{"formula": "tetragonal FeN (iron mononitride)", "sg": "P4_2/mmc", "xc": "DFT (r2SCAN)", "heat of formation [eV/atom]": -0.03}
{"formula": "cubic Ni6GeSb", "sg": "Fm-3m", "xc": "DFT (r2SCAN)", "heat of formation [eV/atom]": -0.14}
{"formula": "tetragonal CoNiIr2", "sg": "I-4m2", "xc": "DFT (r2SCAN)", "heat of formation [eV/atom]": 0.02}
{"formula": "L12 Ti3Al", "sg": "Pm-3m", "xc": "DFT (r2SCAN)", "heat of formation [eV/atom]": -0.27, "measured": "Ti3Al (ε): formation enthalpy -110 kJ/mol"}
{"formula": "tetragonal Pd2O(SO4)", "sg": "I4_1/a", "xc": "r2SCAN+rVV10", "heat of formation [eV/atom]": -0.95}
{"formula": "orthorhombic AlB4O7(OH)", "sg": "Pmmn", "xc": "DFT (r2SCAN)", "heat of formation [eV/atom]": -2.47}
{"formula": "Cr2GaC", "sg": "R-3m", "xc": "DFT (r2SCAN)", "heat of formation [eV/atom]": -0.08}
{"formula": "In3C2", "sg": "P4/mmm", "xc": "DFT (r2SCAN)", "heat of formation [eV/atom]": 0.81}
{"formula": "tetragonal La2ScGa", "sg": "I4/mmm", "xc": "DFT (r2SCAN)", "heat of formation [eV/atom]": -0.36}
{"formula": "triclinic Ag2TaXeF11", "sg": "P1", "xc": "r2SCAN+rVV10", "heat of formation [eV/atom]": -2.02}
{"formula": "monoclinic NiFe2SiO6", "sg": "C2/m", "xc": "hybrid DFT (HSE06)", "heat of formation [eV/atom]": -2.04}
{"formula": "triclinic ZnFe2V3O11", "sg": "P-1", "xc": "r2SCAN+U", "heat of formation [eV/atom]": -2.10}